According to PBEsol, trigonal PtCuSn₂ in P3̄m1, No. 164 (-1.6% equibiaxial strain in (0001)) has a lattice constant a of 4.062 Å, a lattice constant c of 5.294 Å, a density of 10.89 g/cm³, a mean distance to the nearest neighbour of 2.664 Å, a shortest distance from Cu to its first shell of neighbours of 2.647 Å and a longest distance from Cu to its first shell of neighbours of 2.681 Å.